Calculated properties

## Sr3CaMn2O8 (P4mm), (001) surface, ending in O over Sr, MnO2 and Sr, from the bulk band edges
r2SCAN+U results
E_vac − E_VBM: 3.83 eV

## Cd₀.₂₅₅Zn₀.₇₄₅S (F4̄3m), random mixed crystal
DFT-r2SCAN results
atomic volume: 20.9 A^3/atom

## orthorhombic iron(II) disulfide, Cl_S
r2SCAN with HSE06 band edges results
unpaired-electron count n_unp at a net charge of +1: 0.00
unpaired-electron count n_unp at a net charge of 0: 1
unpaired-electron count n_unp at a net charge of -1: 0.00

## Y(SeO₃)F (P2₁/m), Cr_Y
r2SCAN with HSE06 band edges results
(+2/+1) double donor level above the valence band: 0.40 eV
(+2/+1) double donor level below the conduction band: 5.10 eV
(+1/0) donor level above the valence band: 0.56 eV
(+1/0) donor level below the conduction band: 4.94 eV
(0/-1) acceptor level above the valence band: 3.84 eV
(0/-1) acceptor level below the conduction band: 1.66 eV

## baddeleyite-type hafnia, (Vac_Hf + F_O) complex
DFT-HSE06 results
remark: the host may rearrange around F_O–v_Hf(+2); a lower state of F_O–v_Hf(+2) may be missing; v_Hf(+1) can rearrange into a lower defect; the host may rearrange around v_Hf(+1); a lower state of v_Hf(+1) may be missing
binding energy for F_O• + Vac_Hf• -> (F_O-Vac_Hf)•• (positive = bound): -0.01 eV

## CoSi3P3 (P21), (102) surface, ending in Si over P, from the bulk band edges
DFT-r2SCAN results
E_vac − E_VBM: 5.88 eV

## wurtzite gallium(III) nitride (P6₃mc), (Sn_Ga + Mn_Ga) complex
DFT-r2SCAN results
(+2/+1) double donor level above the valence band: 0.36 eV
(+1/0) donor level above the valence band: 1.03 eV

## HgGa₄As₄Se (R3m), Vac_Se
r2SCAN+rVV10 with HSE06 band edges results
E_ZPL (hole capture, initial charge -1): 0.74 eV
reorganisation energy λ for hole capture by a centre of charge -1: 0.17 eV
mean phonon energy ħω for hole capture at q = -1: 16 meV
lower limit of the Huang-Rhys parameter for hole capture at q = -1: 10.6
classical barrier for nonradiative hole capture in charge state -1: 0.47 eV
emission peak energy for radiative hole capture in charge state -1: 0.57 eV

## carbon (Fd3̄m), Sbᵢ diffusion, diamond-cubic, neutral, unpaired electrons: 1
DFT-r2SCAN results
barrier to long-range migration in three dimensions: 5.75 eV

## zirconium orthosilicate (I4₁/amd), (Hᵢ + Vac_O) complex
DFT-HSE06 results
remark: the atom fills the vacancy
(+3/+1) transition level above the valence band: 2.30 eV
(+3/+1) transition level below the conduction band: 4.15 eV
(+1/-1) transition level above the valence band: 5.41 eV
(+1/-1) transition level below the conduction band: 1.05 eV

## InGaN₂ (I4̄2d), Mg_In, atomic chemical potentials pinned by the products of host decomposition
r2SCAN with HSE06 band edges results
defect formation energy at mid-gap: 1.08 eV

## defect chalcopyrite zinc gallium selenide (I4̄), N_Se
DFT-HSE06 results
remark: further charges may be stable
(0/-1) acceptor level above the valence band: 0.78 eV
(0/-1) acceptor level below the conduction band: 1.74 eV

## LiCuCO₃ (P2₁/c)
DFT-r2SCAN results
E_above_hull: 35 meV per atom
energy of cohesion: 5.06 eV per atom
density ρ: 3.72 g/cm³

## barium disulfide (C2/c), neutral Vac_Ba, barium chemical potential at its upper limit
r2SCAN+rVV10 results
net moment change: 0.0 Bohr magnetons

## ScRh₂Ge (I4/mmm), (001)-oriented surface, terminated by half a plane of ScGe, with 2 Rh beneath
DFT-r2SCAN results
outward displacement of the outermost Sc atoms relative to the slab centre: -0.26 Å
outward displacement of the outermost Ge atoms relative to the slab centre: -0.38 Å

## La₂TeS₂ (P3̄m1), (011̄1)-oriented surface, S-terminated, with La beneath, from the bulk band edges
r2SCAN+rVV10 results
conduction band minimum below the vacuum level: 3.33 eV